First-principles data

PET-OMat-S (machine-learned potential) run on orthorhombic MoV2Ti3 [Cmmm] (remark: not the ground state; doubtful: the cell and its end members may not have kept one structure) finished: energy of mixing from V5Mo and Ti5Mo in the Cmmm structure = 79.78 meV/atom
LDA run on orthorhombic MoV4Ti [Cmmm] (remark: doubtful: it includes the strain energy of another functional's geometry) finished: energy of mixing from V5Mo and Ti5Mo in the Cmmm structure = 16.19 meV/atom
PBEsol run on Ti4VMo [Amm2] (remark: doubtful: the cell and its end members may not have kept one structure) finished: energy of mixing from V5Mo and Ti5Mo in the Cmmm structure = 57.41 meV/atom